First-principles data

crystal & space group & functional & formation energy [eV per atom] \\
\hline
monoclinic Zn$_3$TeSe$_2$ & Cc & r²SCAN+rVV10 & -0.72 \\
rhombohedral Ta$_7$PdBaK$_7$O$_{24}$ & R3m & r²SCANh & -2.75 \\
monoclinic Al$_3$SbTe$_3$ & Cm & r²SCAN+rVV10 & -0.41 \\
Ga3AsS3 & P2221 & r²SCAN+rVV10 & -0.67 \\
trigonal Be$_3$B$_7$N$_7$Te$_3$ & P-3 & r2SCAN & -1.07 \\
rhombohedral In$_5$Pt$_3$Cs$_2$ & R-3m & r²SCAN+rVV10 & -0.46 \\
monoclinic NiNaSi$_2$O$_6$ & C2/c & r2SCAN & -2.36 \\
orthorhombic Cs$_4$Te$_3$Se & Pbam & r²SCAN+rVV10 & -1.12 \\